DFT results

HSE06 ΔSCF on r²SCAN+rVV10 geometries run on bare β-Si3N4(0001), surface N atom (bonded to H and 2 Si; 0.4 Å below the adsorbate-free surface's top heavy atom; one of 3 alike) beside reacted SiMe4 (split into C4H9Si (on Si) and 3 × H (on N)), coverage 0.67 per nm² (remark: its lab check passed, but had no case like this; the surface is metastable, as it has a lower form; other products may be lower) finished: N 1s BE (vs. E_vac of the adsorbate-free surface, one-point calibration to experiment) = 403.19 eV, XPS chemical shift of N 1s from the substrate component = 0.53 eV